Computed values

Crystal; Space group; Case; Functional; Remark; log₁₀ ceq (dissolved Ar atoms per host atom, T = 100 °C); log₁₀ ceq (dissolved Ar atoms per host atom, T = 400 °C); log₁₀ ceq (dissolved Ar atoms per host atom, T = 800 °C)
Pd; Fm-3m; interstitial Ar, Ar takes a site of Pd and pushes that atom out, under 1 bar of Ar, if no compound forms; r2SCAN+rVV10 on rescaled r2SCAN geometries; "not checked against measurements; run without spin, though r2SCAN would give the crystal moments; the small cell strains the interstitial, raising its energy"; -120.5; -69.1; -45.2